HSE06 with spin-orbit coupling gives Ag<sub>2</sub>PdO<sub>2</sub> (No. 71) an excess of the least direct gap over the band gap by HSE06 with spin-orbit coupling of 1.15 eV and a narrowing of HSE06's band gap by spin-orbit coupling of 0.02 eV.

HSE06 with spin-orbit coupling predicts that Tl2SnAs2S6 (P-3) has an excess of the least direct gap over the band gap by HSE06 with spin-orbit coupling of 0.13 eV and a narrowing of HSE06's band gap by spin-orbit coupling of 0.03 eV.